Simulation summary

When MgZnBiSbN4 in Pc is calculated with B3LYP (remark: doubtful: it includes the strain energy of another functional's geometry), the E_mix (ref. Mg₂BiSbN₄ and Zn₂BiSbN₄, both Pmn21) is -0.347 meV per atom.
When MgZn3Bi2Sb2N8 in P1 is calculated with B3LYP (remark: doubtful: it includes the strain energy of another functional's geometry), the E_mix (ref. Mg₂BiSbN₄ and Zn₂BiSbN₄, both Pmn21) is -0.481 meV per atom.